Calculations on CsNi₃HgSe₂ in R3̄m with r2SCAN yield a theoretical band gap of 0.0 eV. With r2SCAN, we obtain for Ge₂SiC₃ in Cmc2₁ a theoretical band gap of 2.8 eV. Calculations on PtTe in R3̄m with r2SCAN yield a plasma energy in r2SCAN of 5.87 eV, a resistivity at 300 K of a square wire 8 nm wide in r2SCAN of 23.2 μΩ cm, a phonon-limited resistivity at 77 K by Ziman's formula in r2SCAN of 2.66 μΩ cm, a rise of the phonon-limited resistivity with temperature at 300 K in r2SCAN of 0.35 % per K, a Drude lifetime of the electrons at 300 K in r2SCAN of 10.7 fs and a ratio of the highest to the lowest resistivity by direction of 2.21. With r2SCAN+rVV10, we obtain for BiBr2Cl in Pnma a density of 5.65 g/cm³, an energy above competing phases of 26 meV/atom and a cohesive energy of 2.63 eV/atom.